Q: What does RPBE-D3//r2SCAN+rVV10 give for dicobalt hexacarbonyl tert-butylacetylene adsorbed on Ge(100)-(2×1), with one Cl on each dimer atom (adsorbed as the whole molecule, 0.78 per square nanometre) (remark: not checked against measurements)?
A: The adsorption energy (negative if bound) is -0.57 eV.

Task: estimate the ωB97M-V/SMD//B3LYP-D4 result for the HF-mediated oxidation of the Si-Si linkage of cluster SiH(SiH<sub>3</sub>)(OH)-SiH<sub>3</sub> (silicon model) by peracetic acid in H2O (3 more explicit waters, c(etchant) = 1 mol/L, etchant preassembled, oxidation in multiple steps) (remark: this method missed its lab check).
Answer: Gibbs free energy of association of the separated reactants into the reactant complex at 25 °C 16.0 kJ/mol, G(TS1) − G(separated reactants) for Si–O bond formation with H transfer at 25 °C 58.4 kJ/mol, Gibbs free energy of the intermediate (adduct) relative to the separated reactants at 25 °C 54.1 kJ/mol, second transition-state free energy at 25 °C for silicon–oxygen bond formation with hydrogen transfer and cleavage of the Si–Si and O–O bonds, referenced to infinitely separated reactants 81.9 kJ/mol and ΔG of the product complex vs. separated reactants (25 °C) -515.1 kJ/mol

Task: estimate the HSE06 on r2SCAN geometries result for an O atom (bonded to 1 Ga and 2 Zn; 2.52 Å from the defect) at interstitial H (charge -1; as a hydroxyl; nearest metals Ga at 2.3 Å, Zn at 2.3 Å, Zn at 2.6 Å, Zn at 2.7 Å and Zn at 2.8 Å) in amorphous indium gallium zinc oxide with an atomic ratio of In:Ga:Zn = 1:3:6 (remark: such values missed their lab check; a learned potential made the glass; metals trap two of the electrons, and in HSE06 such forms are almost never as stable as charge +1).
Answer: ¹⁷O quadrupolar coupling constant C_Q 4.64 MHz

Q: What does r2SCAN on HSE06 geometries give for the Al<sub>Si</sub>-B<sub>C</sub> complex in 3C-SiC in #216 (3C polytype, charge -1, spin 1/2, about C3v symmetry, nucleus: Si with 4 C at 1.87 to 1.89 Å, 4.66 Å from the atom with the most spin, mean of 3 alike) (remark: the isotropic part lacks core polarization)?
A: The ²⁹Si a<sub>iso</sub> is -5.73 MHz and the ²⁹Si dipolar hyperfine coupling T (A∥ = a<sub>iso</sub> + 2T) is -1.23 MHz.

Task: estimate the r2SCAN molecular dynamics result for the recoil ejection of GeCl from the surface of Si<sub>0.5</sub>Ge<sub>0.5</sub> (100) (2×1) dimer-reconstructed surface, one H per dimer atom, partly Cl-substituted (6.5 Cl/nm² in place of H) (T = 0 K, supercell area 1.22 nm², one trajectory following a 7.902 eV outward normal recoil of the whole GeCl species, with its Ge atom 2.09 Å deeper than the topmost atom and 3 Ge–Si bonds to the surface).
Answer: vertical displacement of GeCl at 14.89 fs 0.55 Å, vertical displacement of GeCl at 30.22 fs 1.05 Å, vertical displacement of GeCl at 47.61 fs 1.52 Å, vertical displacement of GeCl at 72.01 fs 2.06 Å, vertical displacement of GeCl at 95.86 fs 2.51 Å and vertical displacement of GeCl at 127.66 fs 3.03 Å

Q: What does binary-encounter-Bethe (BEB) theory on G0W0 levels//ωB97X-D3(BJ) give for gaseous SiFBr3 (name: tribromofluorosilane) (remark: this method missed its lab check)?
A: The peak total electron-impact ionisation cross-section is 15.4 Å².

Task: estimate the HSE06 on r2SCAN geometries result for an O atom (bonded to 3 In and 1 Ga at 1.88 to 2.51 Å) in amorphous In-Ga-O with In:Ga = 1:2 (defect-free quenched configuration #3) (remark: such values missed their lab check; a learned potential made the glass; the sign means little, as η is near 1).
Answer: ¹⁷O quadrupolar coupling constant C_Q 2.00 MHz

Q: What does BEEF-vdW on rev-vdW-DF2 geometries give for an ordered monolayer of the carboxylic acid C7H6O2 (R-COOH → RCOO* + ½ H2, R = phenyl) on clean NiAl(110) surface (4.33 × 10¹⁴ molecules/cm², 2 per cell) (remark: not checked against measurements)?
A: The energy change per molecule on reaction of the gas with the uncoated surface (negative if energy is released) is -1.72 eV and the WF of the uncoated surface is 4.89 eV.

Q: What does rev-vdW-DF2//r2SCAN+rVV10 give for the etch reaction CoF2(s) + Hacac(g) → CoF(acac)(g) + HF(g) of bulk CoF<sub>2</sub> crystal in P42/mnm (remark: only r2SCAN+rVV10 has a lab check's verdict)?
A: The overall reaction energy per atom removed is 1.59 eV.

Q: What does PBEsol give for Co in #194 (fully relaxed (10-10)[-12-10] shear deformation)?
A: The shear force per unit deformed area at 17.5% shear strain is 7.93 GPa.

Task: estimate the HSE06 result for the Cl<sub>O</sub>-Ta<sub>Zr</sub> complex in monoclinic ZrO<sub>2</sub> in #14 (charge -1, spin 1/2, on the O site with 3 Zr at a mean 2.09 Å, about C1 symmetry, nucleus: O with 2 Zr at 2.06 to 2.13 Å and 1 Ta at 2.09 Å, 2.09 Å from the atom with the most spin) (remark: this charge is never the stable one).
Answer: smallest-magnitude principal value of the ¹⁷O hyperfine tensor -2.64 MHz, oxygen-17 hyperfine interaction tensor eigenvalue with the middle absolute value 4.51 MHz, ¹⁷O HFC principal value A<sub>ii</sub> (greatest in magnitude) 6.20 MHz and core-polarisation term of the isotropic ¹⁷O HFCC -0.04 MHz

Q: What does r2SCAN+rVV10 give for OH on GaN(10-10) (F on every top Ga, H on every top N, one each) (adsorbed as the whole molecule, 1.01 per square nanometre) (remark: not checked against measurements; a bond of the surface opens)?
A: The adsorption energy (negative if bound) is -0.80 eV.

Q: What does optB88-vdW//rev-vdW-DF2 give for the reaction CHC(CF<sub>3</sub>)O* + O* → CC(CF<sub>3</sub>)O* + OH* on the Ir(100) surface (remark: the same calculation in rev-vdW-DF2 missed its lab check)?
A: The ΔE‡ from the separately adsorbed reactants is 0.76 eV.

Task: estimate the r2SCAN+rVV10 result for N2 adsorbed on bare monoclinic HfO2(001) (coverage 0.95 per nm², intact) (remark: the surface is metastable, as it has a lower form).
Answer: shortest N_ads–Hf_surf bond distance 2.53 Å and maximum change in N–N bond length upon adsorption 0.000 Å

Q: What does r2SCAN ΔSCF on HSE06 geometries give for a Si atom (bonded to 2 O at 1.59 to 1.67 Å, 1 C at 2.02 Å and 1 Si at 2.63 Å; 1.4 Å from the defect's centre; 1.5 Å into the amorphous SiO2 from the interface at the C face (000-1) of 4H-SiC) at an O vacancy (charge 0; 2.5 Å into the amorphous SiO2 from the interface at the C face (000-1) of 4H-SiC) in a stack of SiO<sub>2</sub> on 4H-SiC(0001) and (000-1) (remark: atoms' shifts narrowly missed their lab check; one small model of the interface; the frozen core made Si's shifts 12% too large in test molecules; includes this model's interface dipole)?
A: The Si 2p core-level shift relative to the mean binding energy inside defect-free 4H-SiC is 1.44 eV.

Q: What does RPBE ΔSCF on r2SCAN+rVV10 geometries give for a C atom (in C2H6In; bonded to 3 H and In; one of 2 alike) of the adsorbed product of the step InMe3 → InMe2* + Me* on Ru(0001) surface with a 1/4 ML p(2×2) oxygen adlayer in hcp hollow sites (coverage 0.99 × 10¹⁴ cm⁻²) (remark: its lab check passed, but had no case like this; the product may have lower forms)?
A: The BE(C 1s) relative to the Fermi edge with single-line experimental calibration is 284.41 eV.